Li2PdO2 (space group Immm), -0.75% uniaxial strain along [010] by r2SCAN+rVV10 → strain energy E$_s$ 0.342 meV per atom, longitudinal stress in uniaxial tension (+) or compression (−) -1.033 GPa
Mo$_4$S$_5$Se$_3$ (space group Pm), +1.6% biaxial strain in the (001) plane, other dimensions held by PET-MAD-S 1.6+D3(BJ) (machine-learned potential) → strain energy E$_s$ 7.098 meV per atom, mean in-plane stress (negative in compression) 3.578 GPa